LAK on r²SCAN geometries gives an O atom (neighbours Ga at 1.91 Å (which has 5 O), Ga at 1.91 Å (5 O), In at 2.20 Å (5 O); 3.59 Å from the defect) at an O vacancy holding one H (charge -1; as H on metal; the missing O was bonded to 2 In and 1 Ga; nearest metals Zn at 1.5 Å, In at 1.9 Å, Zn at 2.1 Å, Zn at 2.6 Å and Ga at 3.0 Å) in InGaZnO4 (amorphous, quench rate = 270 K/ps) (remark: such values missed their lab check; a learned potential made the glass; metals trap two of the electrons, and in HSE06 such forms are almost never as stable as charge +1; includes a lasting rearrangement of the glass) a ¹⁷O NMR quadrupolar coupling parameter C_Q of 3.06 MHz and a quadrupolar asymmetry of 0.78.